Q: What does PBEsol on HSE06 geometries give for B on C's site next to Sc on Si's site in 4H-SiC [P63mc] (4H polytype, charge -1, spin 1/2, on the hexagonal site of C and the quasi-cubic site of Si, about Cs symmetry, nucleus: Sc with 3 C at 2.11 to 2.15 Å and 1 B at 2.15 Å, part of the defect, 2.15 Å from the atom with the most spin)?
A: The net spin on the atom (in its Voronoi cell) is 0.198 electrons.

Q: What does HSE06 on r2SCAN geometries give for an O atom (bonded to 4 Ga; 3.25 Å from the defect) at an O vacancy holding two H (charge +2; as one H on metal and a hydroxyl; the missing O was bonded to 1 In and 2 Ga; nearest metals Ga at 1.8 Å, Ga at 1.9 Å, In at 2.3 Å, Ga at 3.1 Å and Ga at 3.3 Å) in amorphous In-Ga oxide (In:Ga = 1:5) (remark: such values missed their lab check; a learned potential made the glass)?
A: The quadrupole coupling C_Q of ¹⁷O is -3.17 MHz.

Q: What does DFT-r2SCAN give for an O atom (bonded to 4 Zn; 2.97 Å from the defect) at interstitial H (charge -1; as H on metal; nearest metals Zn at 1.6 Å, Zn at 1.7 Å, Ga at 2.7 Å, Zn at 3.0 Å and Ga at 3.5 Å) in amorphous oxide of Ga and Zn in the atomic ratio 1:2 (remark: such values missed their lab check; a learned potential made the glass; usually not the lowest form at this charge; includes a lasting rearrangement of the glass)?
A: The quadrupole coupling C_Q of ¹⁷O is -1.85 MHz and the field-gradient asymmetry η is 0.65.

Q: What does DFT-r2SCAN give for Si [P6$_{3}$/mmc, #194] (hexagonal-diamond structure, in shear on (0001) along [2-1-10], other stresses relaxed)?
A: The strain energy (at 21% shear strain) is 142.4 meV/atom, the strain energy (at 24.5% shear strain) is 186.5 meV/atom, the strain energy (at 28% shear strain) is 231.5 meV/atom and the strain energy (at 31.5% shear strain) is 274.7 meV/atom.

Task: estimate the DFT-r2SCAN result for a Ga atom (bonded to 6 O; 2.78 Å from the defect) at interstitial H (charge -1; as a hydroxyl; nearest metals Ga at 2.4 Å, In at 2.5 Å, In at 2.6 Å, Ga at 2.6 Å and Ga at 2.8 Å) in amorphous In-Ga oxide (In:Ga = 1:1) (remark: not checked against measurements; a learned potential made the glass; it may ionize in a larger cell; metals trap two of the electrons, and in HSE06 such forms are almost never as stable as charge +1; includes a lasting rearrangement of the glass; without the cell's charged background, about 0.2 eV higher per unit of positive charge; with the core hole its sign may differ).
Answer: initial-state Ga 1s binding-energy shift (relative to its element's mean in the defect-free film) -0.33 eV and initial-state Ga 1s binding-energy shift (relative to the same atom without the defect) 0.13 eV

Task: estimate the collision-limit rate theory on CCSD(T)//ωB97X-D3(BJ) result for the bimolecular gas-phase exchange TiHBr$_{3}$ + BH$_{3}$ → TiH$_{2}$Br$_{2}$ + BH$_{2}$Br (remark: not checked against measurements; no saddle was found, and the real rate may be far lower; the pair may be trapped as a complex).
Answer: log10 of an upper bound on the rate constant in cm³ molecule⁻¹ s⁻¹ (100 °C, high-pressure limit) -24.7, log10 of an upper bound on the rate constant in cm³ molecule⁻¹ s⁻¹ (200 °C, high-pressure limit) -21.1, log10 of an upper bound on the rate constant in cm³ molecule⁻¹ s⁻¹ (300 °C, high-pressure limit) -18.8 and log10 of an upper bound on the rate constant in cm³ molecule⁻¹ s⁻¹ (400 °C, high-pressure limit) -17.1

Task: estimate the RPBE result for Li diffusion along the Σ5 (210)[001] symmetric tilt grain boundary in fcc Rh (remark: the same calculation in r2SCAN missed its lab check).
Answer: migration barrier of the pair of substitutional Li and a vacancy on Rh sites (along [001]) 1.19 eV, migration barrier of the pair of substitutional Li and a vacancy on Rh sites (along [1-20]) 1.53 eV, migration barrier of the Li interstitial or interstitialcy (along [001]) 1.28 eV and migration barrier of the Li interstitial or interstitialcy (along [1-20]) 1.68 eV

Q: What does DFT-r2SCAN give for an O atom (bonded to 3 In and 1 Ga; 3.77 Å from the defect) at an O vacancy holding one H (charge -1; as H on metal; the missing O was bonded to 3 In and 1 Zn; nearest metals In at 2.0 Å, In at 2.0 Å, Zn at 2.3 Å, In at 2.7 Å and Zn at 3.2 Å) in a-In–Ga–Zn–O with cation ratio In:Ga:Zn = 4:2:3 (remark: not checked against measurements; a learned potential made the glass; it may ionize in a larger cell; metals trap two of the electrons, and in HSE06 such forms are almost never as stable as charge +1; without the cell's charged background, about 0.2 eV higher per unit of positive charge; with the core hole its sign may differ)?
A: The initial-state O 1s binding-energy shift (relative to its element's mean in the defect-free film) is -0.32 eV and the initial-state O 1s binding-energy shift (relative to the same atom without the defect) is -0.17 eV.

Task: estimate the r2SCAN with half a core hole result for the mean spectrum of 8 random O atoms in non-crystalline In$_{2}$O$_{3}$ (defect-free quenched configuration #7, spectral broadening 1 eV, measured ZnO peak used as the energy calibration standard) (remark: such values missed their lab check; a learned potential made the glass).
Answer: onset of the O K-edge absorption (where the cross-section reaches 0.25 Mb) 531.32 eV, centroid of the O K-edge absorption (over 528 to 548 eV) 538.33 eV, peak energy of the O K-edge absorption (1st of 2 peaks) 533.5 eV and peak energy of the O K-edge absorption (2nd of 2 peaks) 538.1 eV

Q: What does PBEsol on HSE06 geometries give for a hafnium substitutional on aluminum adjacent to a hafnium substitutional on aluminum in alpha-Al$_{2}$O$_{3}$ (charge 0, spin 1, about Ci symmetry, nucleus: O with 3 Al at 1.83 to 1.98 Å and 1 Hf at 2.08 Å, 2.08 Å from the atom with the most spin, mean of 2 alike) (remark: the ground state is unsure)?
A: The isotropic ¹⁷O hyperfine coupling a is -3.04 MHz, the axial ¹⁷O hyperfine coupling b (A∥ = a + 2b) is -1.18 MHz and the net spin on the atom (in its Voronoi cell) is 0.044 electrons.

Task: estimate the DFT-HSE06 result for an O vacancy near the interface of SiO2 on the polar faces of 4H-SiC (model 3) (0.7 Å into the amorphous SiO2 from interface 1, the Si face, (0001), of 4H-SiC against SiO2, total charge 0, reaction: among the atoms of Si-Si + H2, a step that breaks H-H and forms Si-H and Si-H) (remark: one path at one site in one model; not checked against measurements).
Answer: energy of the initial state relative to the neutral site alone and H2 in the gas 0.02 eV and energy of the final state relative to the neutral site alone and H2 in the gas -2.01 eV

Q: What does transition-state theory with Eckart tunneling on PBE0-D3(BJ)//ωB97X-D3(BJ) give for O + Ga(CH$_{3}$)$_{3}$ → OH + Ga(CH$_{2}$)(CH$_{3}$)$_{2}$ (abstraction, gas phase) (remark: in ωB97M-V at 300 °C it's limited by collisions, so only an upper bound; overstated, as the saddle lies below the reactants; the pair may be trapped as a complex)?
A: The log10 of the rate constant in cm³ molecule⁻¹ s⁻¹ (100 °C, high-pressure limit) is -9.2, the log10 of the rate constant in cm³ molecule⁻¹ s⁻¹ (200 °C, high-pressure limit) is -9.2, the log10 of the rate constant in cm³ molecule⁻¹ s⁻¹ (300 °C, high-pressure limit) is -9.1 and the log10 of the rate constant in cm³ molecule⁻¹ s⁻¹ (400 °C, high-pressure limit) is -9.1.

Q: What does PBEsol on rescaled r2SCAN geometries give for an unsupported nanowire of diameter 0.58 nm with its axis along [001], made of HfSi$_{2}$ [Cmcm, #63] (6 atoms/cell, cell formula Hf$_{2}$Si$_{4}$) (remark: not checked against measurements)?
A: The excess energy over the bulk crystal (0 K) is 1.285 eV/atom and the excess energy per nominal surface area (0 K) is 1.88 J/m².

Task: estimate the r2SCAN+rVV10 result for a zirconium adatom on tantalum (110).
Answer: distance to the nearest Ta atom (at its lowest site) 2.71 Å, height above the clean surface's outermost atom (at its lowest site) 2.05 Å, Bader charge (at its lowest site) 0.51 e and magnitude of its Hirshfeld spin moment (at its lowest site) 0.00 μB

Q: What does r2SCAN+rVV10 give for the reaction Si-O + H2 → Si-H + H-O of one molecule with one Si-O bond in Si$_{44}$O$_{66}$ model of amorphous SiOₓ with x = 1.5 (representative scissile bond of 1.6 Å, attacked Si center 4-fold coordinated by O, departing O 2-fold by Si with a bond angle of 156°) (remark: not checked against measurements; the glass is a bond-switching model)?
A: The energy of the molecule beside the bond before it reacts (relative to the free gas and the empty glass) is 0.20 eV.

Task: estimate the r2SCAN on HSE06 geometries result for an aluminum substitutional on zirconium adjacent to a nitrogen substitutional on oxygen in monoclinic ZrO$_{2}$ (charge +1, spin 1/2, on the O site with 3 Zr at a mean 2.09 Å, about C1 symmetry, nucleus: O with 3 Zr at 2.11 to 2.23 Å and 1 Al at 2.41 Å, 2.7 Å from the atom with the most spin) (remark: this charge is never the stable one).
Answer: quadrupole coupling eQVzz/h of ¹⁷O -0.32 MHz and net spin on the atom (in its Voronoi cell) 0.024 electrons

Q: What does PBE0-D3(BJ)/SMD//B3LYP-D4 with no outer waters give for the aqueous conversion of [Ti(C3H2O4)2(OH)(H2O)]⁻ (octahedral, singlet, ligand bound by 4 carboxyl O) to [TiO(C3H2O4)(C3H3O4)]⁻ (square pyramidal, singlet, ligand bound by 4 carboxyl O, protonated at carboxyl O) (balanced by liquid water; ligand, in any protonation state: malonate) (remark: not checked against measurements)?
A: The standard Gibbs energy change at 25 °C is 20.4 kJ/mol.

Q: What does optB88-vdW on rev-vdW-DF2 geometries give for an ordered monolayer of the silanetriol C4H12O3Si (O-H* + R-Si(OH)3 → O-Si(OH)2R* + H2O, R = butyl) on hydroxylated monoclinic HfO2(-111), with 2.3 terminal OH and 2.3 bridging OH per nm² (2.29 molecules per nm², 1 per cell) (remark: not checked against measurements; the silanes aren't cross-linked; protons moved, so the layer isn't quite the equation's product; includes a rearrangement of the surface)?
A: The reaction energy per molecule (from the uncoated surface and the gas, negative if favourable) is -1.98 eV.

Q: What does r2SCAN on r2SCAN+rVV10 geometries give for a surface Pd atom (bonded to 9 Pd, and to C of the adsorbate; 0.1 Å above the adsorbate-free surface's top heavy atom) beside intact adsorbed acetylacetone (enol) on pristine Pd(111) (adsorbed at a surface density of 0.95 × 10¹⁴ per cm²)?
A: The Bader charge of Pd (ground state) is 0.05 e and the Bader charge of Pd (with the core hole, counting its charge) is 0.24 e.

Q: What does DFT-r2SCAN give for an O atom (bonded to 1 In and 3 Zn; 3.15 Å from the defect) at interstitial H (charge +1; as a hydroxyl; nearest metals Zn at 2.3 Å, Zn at 2.4 Å, In at 2.7 Å, Zn at 2.9 Å and Zn at 3.2 Å) in amorphous In-Zn oxide (In:Zn = 1:3) (remark: not checked against measurements; a learned potential made the glass; includes a lasting rearrangement of the glass; without the cell's charged background, about 0.2 eV higher per unit of positive charge; with the core hole its sign may differ)?
A: The initial-state O 1s binding-energy shift (relative to its element's mean in the defect-free film) is 0.33 eV and the initial-state O 1s binding-energy shift (relative to the same atom without the defect) is 0.05 eV.

Q: What does harmonic transition-state theory on optB88-vdW//rev-vdW-DF2 give for the reaction Ti(CH3)2Cp2* → Ti(CH2)(CH3)Cp2* + H* on Si/Ti-terminated Ti5Si3(0001) (remark: the same calculation in rev-vdW-DF2 missed its lab check on barriers; the program warned about an electronic state; only an estimate, as no saddle converged)?
A: The log10 of the forward rate constant in s⁻¹ (200 °C) is 7.6, the log10 of the forward rate constant in s⁻¹ (300 °C) is 8.6, the log10 of the forward rate constant in s⁻¹ (400 °C) is 9.3 and the log10 of the reaction probability per collision from the gas (300 °C) is 0.0.

Task: estimate the r2SCAN on r2SCAN+rVV10 geometries result for the reaction Si-O + H2 → Si-H + H-O of one molecule with one Si-O bond in amorphous SiO2 of ordinary density, built by bond switching (mean over 3 typical bonds) (remark: the same calculation in r2SCAN+rVV10 missed its lab check on reaction energies; the glass is a bond-switching model).
Answer: reaction energy (from the free gas and the empty glass, negative if favourable) 1.69 eV

Task: estimate the PBEsol ΔSCF on r2SCAN+rVV10 geometries result for a C atom (bonded to H, 2 C and Zr, and to W of the surface; one of 2 alike) of intact adsorbed ZrCp(NMe2)3 on pristine W(110) (adsorbed at a surface density of 0.88 × 10¹⁴ per cm²) (remark: its lab check passed, but had no case like this; partly dissociated, with a bond stretched by over 18%).
Answer: core-level C 1s binding energy (from the Fermi level, calibrated to one measured line) 284.35 eV

Q: What does r2SCAN ΔSCF on r2SCAN+rVV10 geometries give for a W atom (in Cl4W; bonded to 4 Cl, and to N of the surface) of the adsorbed product of the step WCl5 → WCl4* + Cl* on pristine TiN(100) (adsorbed at a surface density of 0.86 × 10¹⁴ per cm²) (remark: not checked against measurements; may be in another magnetic state; the product may have lower forms; less sure for a transition metal in a compound)?
A: The core-level W 4f7/2 binding-energy shift (relative to W bonded to 6 F in gaseous WF6, after adding the adsorbate-free surface's work function) is -11.31 eV, the initial-state part of the W 4f7/2 shift (relative to W bonded to 6 F in gaseous WF6, after adding the adsorbate-free surface's work function) is -6.73 eV and the final-state (screening) part of the W 4f7/2 shift (relative to W bonded to 6 F in gaseous WF6, after adding the adsorbate-free surface's work function) is -4.58 eV.